We ran r2SCAN (on a learned potential's structure, mesh ang: 32) on the Ru bicrystal boundary on (314̄0) and found that its grain boundary energy (GBE) is 1.98 J m-2.